PBEsol run on PuGe (space group Pnma) finished: ΔE_f = -0.6 eV per atom